Simulation summary

According to PET-MAD-S 1.6 (machine-learned potential), substitutional tin on the aluminum site (Sn_{Al}) (6-fold site) in Ag2Al7Y3 (No. 12) (1/21 substitution) has a substitution energy of 0.39 eV.
At the PET-OMAD-S (machine-learned potential) level, PdPtScZn (No. 119) shows a lowest optical phonon at the zone centre (negative if imaginary) of 114.4 cm⁻¹.
At the optB86b-vdW level, Pb3SSe2 (No. 164) (remark: doubtful: it includes the strain energy of another functional's geometry) shows a formation energy of -0.62 eV per atom.
At the PBEsol level, GeMg2Pb3Se8Sn2 (No. 12) shows a volume of 25.2 Å³ per atom.
At the PBEsol level, Br6Na3V (No. 5) shows a density of states within about 0.2 eV of the Fermi level of 0.745 states/eV per atom, a spin polarisation near the Fermi level of 100 %, a shear modulus (Hill average) of 6.94 GPa, a Young's modulus (Hill average) of 17.31 GPa, a largest spin moment on one atom of 1.888 μB and a Poisson's ratio (Hill average) of 0.247.
According to r2SCAN, the (001) facet of hafnium(IV) nitride (No. 12) (5.4 Å thick film) has an ionization energy of 5.11 eV.
At the rVV10 level, HfRh6Si4 (No. 187) shows a density of states within about 0.4 eV of the Fermi level of 0.413 states/eV per atom.
According to HSE06, a (110) film of Pd5Sn (about 9 Å thick ({111} on the underlying cubic axes)) has a calculated band gap of 0.00 eV.
At the MACE-MPA-0 (machine-learned potential) level, Mg2CdHgSe4 (P3m1) (remark: without LO-TO splitting) shows a highest zone-center phonon of 269 cm⁻¹.
At the HSE06 level, pyrochlore-type indium disilicate shows a calculated widest gap near the Fermi level of 3.710 eV and a calculated gap between filled and empty levels of 3.710 eV.
According to HSE06, Ni substituting for Mo in A15 Mo3Pt (Pm-3n) (1 in 24) has a substitution energy of 0.25 eV.
According to r2SCAN+D3(BJ)-ATM, the (100) facet of BrK3O (No. 127) (10.9 Å thick film) has an electron affinity of 0.64 eV.
At the r2SCAN level, NbRh2Cu (P4/mmm) shows a lattice constant a of 3.978 Å and a lattice constant c of 3.547 Å.
At the HSE06 level, a neutral phosphorus vacancy (V_{P}) (site 3 of 4) in AsIn6P4Sb (No. 5) (36-atom host supercell) shows a calculated widest gap near the Fermi level of 0.250 eV and a calculated gap between filled and empty levels of 0.000 eV.
According to WC, the (010) facet of Ni4Pt3 (No. 71) (7.1 Å thick film) (remark: doubtful: it includes the strain energy of another functional's geometry) has a surface energy of 2.72 J/m².
According to optB88-vdW, substitutional tin on the niobium site (Sn_{Nb}) in IrMoNbZr (No. 216) (25% Sn-doped) has a density of states within about 0.4 eV of the Fermi level of 0.434 states/eV per atom.